{"formula": "Au", "case": "neutral point defect V_Au, 27 atoms per supercell, pure elements as reference", "xc": "GGA-PBEsol", "remark": "doubtful: it includes the strain energy of another functional's geometry", "defect formation energy [eV]": 1.32, "lab value": "Au (fcc, Fm-3m): vacancy formation energy 0.93 eV"}
{"formula": "MgCdZn2O4", "sg": "Cm, monoclinic", "xc": "MACE-MPA-0 (machine-learned potential)", "volume [Å³ per atom]": 13.4}
{"formula": "Ga-jadeite (NaGaSi2O6)", "case": "point defect Sb_Si, 25% Sb doping", "xc": "PBEsol+D3", "calculated widest gap near the Fermi level [eV]": 1.892, "calculated gap between filled and empty levels [eV]": 0.000}
{"formula": "MnSb", "sg": "P63/mmc, hexagonal", "case": "(10-10) face, film 3.4 angstroms in thickness", "xc": "vdW-DF2", "remark": "doubtful: it includes the strain energy of another functional's geometry", "surface energy [J/m²]": 0.48}